Computed values

We ran r2SCAN on Heusler Ni2MnSb and found that its ⟨V_Bader⟩(Ni) is 12.6 Å^3, its ⟨V_Bader⟩(Mn) is 11.0 Å^3 and its ⟨V_Bader⟩(Sb) is 18.6 Å^3. We ran r2SCAN on Sc4Mn3Al16 (P4/mmm) and found that its shear modulus is 53.8 GPa, its elastic modulus is 134 GPa, its Poisson's ratio is 0.25, its D_calc is 3.29 g/cc, its bulk modulus −V(∂P/∂V) is 88.8 GPa and its universal elastic anisotropy index is 0.19. When CsZnScSe3 (Cmcm) is calculated with r2SCAN+rVV10, the ⟨V_Bader⟩(Cs) is 36.4 Å^3, the ⟨V_Bader⟩(Zn) is 13.6 Å^3, the ⟨V_Bader⟩(Sc) is 10.8 Å^3 and the ⟨V_Bader⟩(Se) is 34.7 Å^3. When Cr5Rh6Pd (Immm, No. 71) is calculated with r2SCAN, the calculated energy gap is 0.0 eV. When Ba4Pd3Si (Pmm2, No. 25) is calculated with r2SCAN, the elastic tensor component C44 is 13.5 GPa, the elastic tensor component C55 is 9.2 GPa and the elastic tensor component C66 is 8.5 GPa. We ran r2SCAN+rVV10 on RbLaUS4 (Imma) and found that its ΔHf is -1.9 eV atom⁻¹. When Cu2ZrSe3 (C2/m, No. 12) is calculated with r2SCAN, the ⟨V_Bader⟩(Cu) is 14.0 Å^3, the ⟨V_Bader⟩(Zr) is 13.6 Å^3 and the ⟨V_Bader⟩(Se) is 28.6 Å^3. We ran r2SCAN on antiperovskite Lu3AlC and found that its ⟨V_Bader⟩(Lu) is 16.5 Å^3, its ⟨V_Bader⟩(Al) is 38.3 Å^3 and its ⟨V_Bader⟩(C) is 17.1 Å^3. We ran r2SCAN + spin-orbit coupling on TiFe2Ni (P4/mmm, No. 123) and found that its μ₀M_spin is 0.91 T. We ran HSE06 on Bi2FeHfO6 (P21/c) and found that its max abs(m) in Fe atomic spheres is 3.47 μ_B. We ran r2SCAN+rVV10 on In4GaBr5 (I4/m, No. 87) and found that its ⟨q_Bader⟩(In) is 0.71 e, its ⟨q_Bader⟩(Ga) is 0.66 e and its ⟨q_Bader⟩(Br) is -0.70 e. We ran r2SCAN on ScTi3Sn2C2 (P3m1, No. 156) and found that its resistivity–mean free path product along the worst axis is 34.0 ×10⁻¹⁶ Ω m².